- La2Pd4InAl (P-3m1, trigonal), substitutional Sn impurity at the In site (Sn(In)), 1 in every 4 substituted: PBEsol substitution energy -0.26 eV
- (100) K2TlPO4 surface (Imm2, orthorhombic), 11.3 Å thick film: r2SCAN calculated Eg^dir 4.009 eV
- Pd2Ge3 (Pnma, orthorhombic), substitutional Co impurity at the Pd site (Co(Pd)) (6-fold site), 12.5% Co doping: r2SCAN-L near-Fermi-level density of states (DOS, window half-width ≈ 0.4 eV) 0.335 states/eV per atom
- (010) NaSnF2Br surface (P21/m, monoclinic), 4.0 Å thick film: HSE12s ionisation energy 6.62 eV